Mo$_2$ReSi$_6$ (I4/mmm, No. 139) by r²SCAN => density 7.62 g/cm³, energy above competing phases 58 meV/atom, cohesive energy 5.59 eV/atom, states at Fermi level 0.25 per eV per atom
RaAuBi (P$\bar{6}$m2, No. 187) by r²SCAN+rVV10 => density 10.19 g/cm³, energy above competing phases 18 meV/atom, cohesive energy 3.50 eV/atom, states at Fermi level 0.05 per eV per atom